DFT results

Within HSE06 on r²SCAN geometries, an In atom (bonded to 5 O; to 6 O without the defect; 2.27 Å from the defect) at an O vacancy (charge 0; the missing O was bonded to 3 In and 1 Zn; nearest metals Zn at 1.6 Å, In at 2.0 Å, In at 2.3 Å, In at 2.5 Å and Zn at 3.0 Å) in non-crystalline InGaZnO<sub>4</sub> (remark: such values missed their lab check, which had only other elements; a learned potential made the glass) is found to have a ¹¹⁵In NMR quadrupolar coupling parameter C_Q of -251 MHz.